First-principles data

According to DFT (r2SCAN), Cd4Se3S (P-43m) has a volume of 28 Å^3/atom.
At the DFT (PBEsol) level, HfRhCoGa (F-43m) shows a volume of 14 Å^3/atom.
At the DFT (r2SCAN) level, Cr substituting for Cu (next to 4 Al and 4 Cu) in β1-Cu3Al (Fm-3m) (1 in 24) shows a DOS within ~0.4 eV of E_F of 0.283 states/eV per atom, a spin polarization P close to the Fermi level of -6.50 % and a maximum spin magnetic moment on a single atom of 3.403 μ_B.
At the PET-MAD-S 1.6+D3(BJ) (machine-learned potential) level, a neutral indium monovacancy in spinel MgIn2Se4 (28-atom cell, chemical potentials of the pure elements) shows a ΔE_f of 4.9 eV.
According to SevenNet-0+D3(BJ) (machine-learned potential), Ca substituting for La (19-fold site) in La2Ti2SiO9 (C2/m) (1 in 4) has a substitutional energy of 3.4 eV.
According to hybrid DFT (HSE06), the (001) surface of Ge (P42/mnm) (10.0 Å film, hydrogen-capped) has a calculated band gap of 2.0 eV.
According to DFT (PBEsol), the K2RuCl4Br2 (101) surface (I4/mmm) (11.4 Å thick layer) has an E_vac − E_F of 5.6 eV.
According to mBEEF, a (100) film of SrCuZnGe2 (about 9 Å thick (on the ordered crystal's own axes), with In for the outermost Zn) has a DOS within ~0.2 eV of E_F of 0.418 states/eV per atom.
According to HSE06+D3(BJ), I (Cmcm) has a calculated largest eigenvalue gap in the neighborhood of the Fermi level of 2.029 eV and a calculated E_gap (HOMO-LUMO) of 2.029 eV. When I (Cmce) is measured, the band gap is 1.35 eV (electrical and photoconductivity measurements).
At the optPBE-vdW level, the HfZr4CN4 (010) surface (Imm2) (9.1 Å thick layer) shows an E_vac − E_F of 2.6 eV.
According to r²SCAN+rVV10, a neutral silicon monovacancy in CaFe2Si2 (I4/mmm) (supercell of 25 atoms) has a DOS within ~0.4 eV of E_F of 0.527 states/eV per atom, a spin polarization P close to the Fermi level of 0.80 %, a net spin magnetic moment per cell of 22.46 μ_B and a maximum spin magnetic moment on a single atom of 2.620 μ_B.
According to B3PW91, calcium replacing niobium (3-fold site) in hexagonal perovskite Ba5Nb4O15 (1/4 substitution) has a calculated largest eigenvalue gap in the neighborhood of the Fermi level of 2.498 eV, a calculated E_gap (HOMO-LUMO) of 2.498 eV, a net spin magnetic moment per cell of 3 μ_B and a maximum spin magnetic moment on a single atom of 0.847 μ_B. Measurements on undoped Ba5Nb4O15 (layered perovskite, P-3m1) find a band gap of 3.85 eV.
According to DFT (r2SCAN), CrAl3 (P63/mmc) has a magnetization M of 0.7 Bohr magnetons per atom.
At the mBEEF level, Ti2Pd2InGa (P-6m2) shows a DOS within ~0.4 eV of E_F of 0.684 states/eV per atom.
At the r²SCAN+SOC level, TiNb2Si6 (C222) shows a volume of 14 Å^3/atom.
According to PET-OMat-S (machine-learned potential), SnSi3CGe3 (R3m) has a G_H of 52.35 GPa, a modulus of elasticity (Hill average) of 128.3 GPa, a single-crystal elastic constant C11 of 154.1 GPa, a single-crystal elastic constant C12 of 42.49 GPa, a single-crystal elastic constant C13 of 34.04 GPa and a single-crystal elastic constant C33 of 172.0 GPa.